Simulation summary

Compound & Symmetry & Theory & Remark & Calculated electronic band gap [eV] & measured \\
\hline
La1 N2 O1 Ta1 & Cc & DD-r2SCANH with spin-orbit coupling & - & 2.2 & La1 N2 O1 Ta1 (perovskite): optical gap 2.0 eV (powder, 298 K, diffuse reflectance onset) \\
BeSi2As2 & I41/amd & r2SCAN & - & 0.8 & - \\
PrAgBr4 & P3 & HSE06 & 4f levels left out & 4.0 & - \\
CdRh2O4 & Fd-3m & HSE06 & - & 2.8 & - \\